compound; symmetry; case; method; electron affinity (EA) [eV]
I1 K1; -; (001) film, film thickness ~11 Å; optB88-vdW; 1.42
I2 Pb1; P42/mnm, No. 136; (001)-oriented surface, thickness t = 7.1 Å; PBEsol; 4.07
ordered Cd0.5Zn0.5Se; P3m1, No. 156; (11-20)-oriented surface, thickness t = 12.4 Å; PBEsol+D3(BJ); 4.32
F1 Lu1 O1; R-3m, No. 166; (0001)-oriented surface, thickness t = 18.6 Å; LAK; 1.94